Computed values

formula	space group	system	theory	remark	result
Zr<sub>3</sub>Hf<sub>4</sub>C<sub>7</sub>	Cm	point defect Si<sub>C</sub> (site 4 of 7), 1/21 substitution	GGA-PBEsol	doubtful: the cell isn't fully relaxed	substitution energy 2.4 eV
Al<sub>5</sub>In<sub>3</sub>P<sub>6</sub>Sb<sub>2</sub>	Cm	point defect V<sub>Al</sub><sup>0</sup> (site 5 of 5), relative to the pure elements, supercell of 48 atoms	PET-OMAD-S (machine-learned potential)	-	formation energy 4.5 eV
Ba<sub>8</sub>Sb<sub>4</sub>OH<sub>2</sub>	I4/mmm	point defect V<sub>H</sub><sup>0</sup>, relative to the pure elements, supercell of 30 atoms	r²SCAN	-	formation energy 1.1 eV
Cu2HgSnS4	I-42m	Ag substituting for Sn, 1 in 5	r²SCAN	-	theoretical gap between filled and empty levels 0.000 eV